transition-state theory on r2SCAN+rVV10 run on clean TiN(100), MoOCl4 adsorbed on a full inhibitor layer of acetic acid (bound by AcOH → C2H3O2* + ½ H2; 5.6 per nm²), slab cell with a surface area of 1.78 nm² (remark: not checked against measurements; each molecule is taken to wait as the bound ion; the adsorbed precursor is ionized, so this holds only at about one per cell; with estimated vibrations) finished: Arrhenius Ea for molecular desorption at 400 °C = 2.10 eV, log10 of the desorption prefactor of the molecularly adsorbed species in s⁻¹ at 400 °C = 16.6, log10 of the molecular desorption rate constant in s⁻¹ at 250 °C = -3.7, log10 of the molecular desorption rate constant in s⁻¹ at 400 °C = 0.9, log10 of the molecular desorption rate constant in s⁻¹ at 550 °C = 3.7